DFT results

Crystal, Space group, Method, ΔEf [eV per atom]
rhombohedral CaMgS₂, R3̄m, HSE06, -1.9